the aqueous cleavage of the Si-N bond of Si(OH)2-NH in the ring Si(OH)2NH(SiH2NH)2 (a cluster model of silicon nitride) by acid hydrolysis with H3O⁺ (3 further explicit waters, etchant at 1 mol/L, a second alternative to the lowest path found, associative path) was studied in LC-ωPBE-D3(BJ)/SMD//B3LYP-D4 (remark: this method missed its lab check; ωB97M-V's Si-N barriers are far below those from measured etch rates), where its Gibbs energy of activation at 25 °C taken as the largest increase from the reactants or any preceding minimum equals 49.5 kJ mol⁻¹.
The point defect B<sub>i</sub> in wurtzite aluminum nitride (defects of charge +3 at 1 × 10²⁰ cm⁻³, no scattering by free electrons or holes) was studied in HSE06 (partly with r2SCAN force constants) + T-matrix and Boltzmann transport (remark: the same calculation in r2SCAN missed its lab check on dopants that give free carriers; the defect's scattering is probably a little low; from a small supercell, whose images affect the defect strongly), where its average phonon-defect scattering rate at 2 THz equals 0.77 ns⁻¹, its average phonon-defect scattering rate at 3 THz equals 5.4 ns⁻¹, its average phonon-defect scattering rate at 4 THz equals 32 ns⁻¹, its average phonon-defect scattering rate at 6 THz equals 180 ns⁻¹, its average phonon-defect scattering rate at 8 THz equals 190 ns⁻¹ and its average phonon-defect scattering rate at 12 THz equals 210 ns⁻¹.
Within rev-vdW-DF2, an ordered monolayer of the alcohol C4H10O (R-OH → RO* + H*, R = butyl, H* on a surface anion) on HfO<sub>2</sub>(001) (monoclinic, clean surface) (remark: this kind of calculation missed its lab check) is found to have a molecular surface concentration (2.53 or 3.79, whichever has the lower energy per molecule) of 2.53 molecules/nm².
a free-standing (100) film of 6 cation layers cut from monoclinic (P21/c) Hf0.5Zr0.5O2 (Hf and Zr in alternate planes, with 2 × (O replaced by NH) on each face per 27 Å² cell) was studied in HSE06 on r2SCAN+rVV10 geometries (remark: not checked against measurements), where its specific surface energy (mean of both faces, relative to the crystal and free NH3 and H2O at 0 K) equals 2.65 J/m^2, its total energy referenced to the monoclinic (P21/c) bulk crystal and isolated NH<sub>3</sub> and H<sub>2</sub>O at T = 0 K equals 755.3 meV per cation and its reaction energy ΔE per replacement of O with NH on the pristine film, consuming NH<sub>3</sub> and releasing H<sub>2</sub>O (negative if favourable) equals 0.797 eV.